Task: estimate the DFT-r2SCAN result for a Ga atom (bonded to 4 O at 1.83 to 1.86 Å) in amorphous oxide with a metal composition of In:Ga:Zn = 1:1:2 (defect-free, melt-quenched sample 5) (remark: such values missed their lab check; a learned potential made the glass).
Answer: C_Q (e²qQ/h) of ⁷¹Ga 8.0 MHz and η (EFG) 0.85

Task: estimate the HSE06 on r2SCAN geometries result for 4H-SiC (space group P6₃mc) with 1.56% of the C atoms replaced by Ga (7.6×10²⁰ cm⁻³) (uncharged dopants in a regular array, each on a hexagonal site next to 4 silicon atoms, r2SCAN lattice as before doping, 3m symmetry at the dopant, SOC ignored) (remark: not checked against measurements; another form is close in energy, and other methods may prefer it).
Answer: theoretical mean energy of the majority-spin Ga p level in the gap (above the valence band edge) 0.83 eV, theoretical bottom of the majority-spin Ga p level in the gap (above the valence band edge) 0.60 eV, theoretical top of the majority-spin Ga p level in the gap (above the valence band edge) 1.08 eV, occupation of the majority-spin Ga-p level between the VBM and CBM 100 % and share on Ga of the majority-spin Ga p level in the gap 30 %

Q: What does DFT-r2SCAN give for a $\mathrm{Mo_{Sn}}$ center in cassiterite (stannic oxide) (remark: the spin is unsure)?
A: The number of unpaired electrons in the +2 charge state is 0.0, the number of unpaired electrons in the +1 charge state is 1 and the on-site magnetic moment of Mo in the +1 charge state, integrated over the PAW sphere is 0.89 μB.

Q: What does rev-vdW-DF2 give for the O in-diffusion saddle point for the mixed Al–Ni termination of NiAl(110) (most weakly bound O adatom at a coverage of 10.0 atoms/nm² (7 per cell), the rest remaining adsorbed, between its most stable surface site and its most stable subsurface site within 2.15 Å of the surface) (remark: the saddle leads to a state with another adatom moved)?
A: The lower of the two O vibrational frequencies perpendicular to the path (host atoms fixed) is 450 cm⁻¹ and the O vib. freq. (fixed host, higher of 2 modes ⊥ to path) is 763 cm⁻¹.

Q: What does RPBE give for an isolated F adatom on the clean, Ti-terminated TiN(111) surface (remark: the same calculation in r2SCAN+rVV10 missed its lab check on barriers; the program warned about an electronic state; the slab's magnetism may be an artefact)?
A: The hopping barrier along the easiest diffusion direction is 0.275 eV.

Q: What does DFT-r2SCAN give for an O atom (bonded to 1 In and 2 Ga; 3.06 Å from the defect) at an O vacancy (charge 0; the missing O was bonded to 1 In and 2 Ga; nearest metals Ga at 1.5 Å, In at 1.9 Å, Ga at 2.7 Å, Zn at 3.2 Å and Zn at 3.3 Å) in low-density amorphous structure of InGaZnO$_{4}$ at 4.75 grams per cubic centimetre (remark: not checked against measurements; a learned potential made the glass; with the core hole its sign may differ)?
A: The initial-state chemical shift of the O 1s binding energy from its mean in the defect-free film is 0.27 eV and the initial-state O 1s core-level binding energy shift relative to the same atom in the defect-free structure is -0.24 eV.

Q: What does ωB97M-V/C-PCM//B3LYP-D4 give for aqueous-phase scission of the germanium–tin bond in GeH$_{3}$-SnH$_{3}$ (a molecular model for GeSn) by HF (with 3 extra water molecules treated explicitly, 1 mol L⁻¹ etchant, direct pathway involving no adduct) (remark: this method missed its lab check)?
A: The Gibbs energy change ΔG for forming the prereaction complex from the separated reactants at 25 °C is 44.0 kJ/mol, the Gibbs energy of the first transition state relative to the separated reactants (Ge-F forms, Ge-Sn breaks and 2 H transfers, 25 °C) is 154.3 kJ/mol, the ΔG(INT) relative to isolated reactants (bond cleaved, new group on central atom, T = 25 °C) is 147.4 kJ/mol, the ΔG(TS2, 2 H transfers) vs. separated reactants at 25 °C is 149.1 kJ/mol and the relative Gibbs energy of the post-reaction complex (25 °C, separated reactants as zero) is 53.5 kJ/mol.

Task: estimate the HSE06 on r2SCAN geometries result for Ga-site-doped GaAs (F-43m) with 8.1×10²⁰ Mg atoms per cm³ (3.7% of that sublattice) (periodic charge-neutral doping, pristine r2SCAN lattice constants, SOC not included) (remark: not checked against measurements).
Answer: E$_{V}$ − E$_{F}$ (undoped host with the same number of holes in jellium) 0.264 eV

Q: What does ωB97M-V//ωB97X-D3(BJ) give for IrH(CO)$_{4}$⁺ → CO⁺ + IrH(CO)$_{3}$ (gas phase) (remark: not checked against measurements)?
A: The ΔE of dissociation at 0 K is 7.26 eV.

Task: estimate the dielectric-dependent r2SCAN hybrid on r2SCAN geometries result for interstitial Si at the Lomer edge dislocation in Si in Fd-3m (Burgers vector 1/2⟨110⟩, line along ⟨110⟩, glide plane (001), core structure: 5/7 ring, one defect per 15.4 Å of line) (remark: the same calculation in r2SCAN missed its lab check; the crystal between the cell's cores is strongly sheared).
Answer: defect–dislocation interaction energy at E$_{F}$ = E$_{g}$/2 above the VBM, attraction counted as positive, charge 0 at the core and +2 in bulk 2.08 eV

Task: estimate the DD-r2SCAN result for the ($\mathrm{F_{N}}$–$\mathrm{F_{N}}$) defect complex in gallium(III) nitride (minimum-energy configuration at every charge state) (remark: not checked against measurements).
Answer: lowest principal value of the elastic dipole tensor for q = +2, E$_{F}$ = E$_{VBM}$ (positive = expansive) 6.0 eV, second-largest principal value of the elastic dipole tensor P$_{ij}$ at q = +2 with the Fermi level at the valence band edge (positive sign for expansion) 12.1 eV and largest elastic dipole eigenvalue at charge +2, Fermi energy at the valence-band maximum (positive if the lattice expands) 23.9 eV

Q: What does RPBE give for a $\mathrm{V_{Al}}$ center in zirconium trialuminide in Pm-3m (remark: the same calculation in r2SCAN missed its lab check on diffusion in compounds)?
A: The migration energy is 0.88 eV and the E$_{a}$ of diffusion including the defect formation energy, stoichiometric compound at 300 °C is 1.42 eV.

Q: What does RPBE//rev-vdW-DF2 give for the Mo$_{2}$N(001) slab (β phase, Mo/N termination) with MoO$_{2}$(HCl)(NH$_{2}$)Cl adsorbed (remark: the same calculation in rev-vdW-DF2 missed its lab check; some starts fell apart, so it may be short-lived)?
A: The formation energy referenced to solid Mo and gas-phase HCl, NH$_{3}$, H$_{2}$O and H$_{2}$ is -3.79 eV.

Task: estimate the r2SCAN+rVV10 result for a surface O atom (bonded to Si, and to C of the adsorbate; accepting an H bond from O; 0.9 Å below the adsorbate-free surface's top heavy atom) beside reacted HCHO (inserted into a surface Si-O bond) on amorphous SiO2 with 4.1 OH per nm² (coverage 0.69 per nm²) (remark: one small patch, and a learned potential made the glass; the surface is metastable, as it has a lower form; other products may be lower).
Answer: bonded O–Si distance 1.64 angstrom, O(surface)-C(adsorbate) bond distance 1.42 angstrom and H-to-acceptor distance in the hydrogen bond received from oxygen 1.89 angstrom

Q: What does LAK on r2SCAN geometries give for an O atom (bonded to 1 Ga and 3 Zn; 2.90 Å from the defect) at interstitial H (charge +1; as a hydroxyl; nearest metals Zn at 2.4 Å, Ga at 2.4 Å, Ga at 2.5 Å, Ga at 2.5 Å and Zn at 2.6 Å) in amorphous oxide with a metal composition of In:Ga:Zn = 1:3:6 (remark: such values missed their lab check; a learned potential made the glass; includes a lasting rearrangement of the glass)?
A: The ¹⁷O quadrupole coupling constant (C_Q) is 1.68 MHz.

Q: What does PBE0-D3(BJ) on r2SCAN+rVV10 geometries give for the reaction Si-H + CH3OH → Si-OCH3 + H2 of one molecule with one Si-H bond in hydrogenated amorphous SiCN with 39 atomic percent hydrogen (simulated as Si$_{36}$N$_{22}$C$_{28}$H$_{54}$) (at one 1.5 Å Si–H bond selected for a low transition-state energy, attacked Si coordinated by 2 H, 1 N and 1 C, leaving H by 1 Si) (remark: barely checked against measurements; the glass is a bond-switching model; probably about 0.2 eV too low, to judge by coupled cluster on molecules)?
A: The energy of the transition state with respect to the separated reactants (free molecule and glass) is 0.97 eV and the E$_{act}$ with respect to the molecule's most favorable state next to the bond is 1.54 eV.